First-principles data

Task: estimate the r2SCAN+rVV10 result for a C atom (bonded to 2 F and C, and to Si of the surface) of intact adsorbed hexafluorobutadiene on bare (0001) β-Si₃N₄ (surface coverage 0.67 nm⁻²) (remark: the surface is metastable, as it has a lower form; at best metastable, as a reacted form is lower).
Answer: shortest C–F bond 1.36 Å, maximum C–F bond length 1.39 Å, d(C–C) 1.60 Å, C–Si bond length to the surface 1.96 Å and vertical position with respect to the top non-H surface atom prior to adsorption 1.3 Å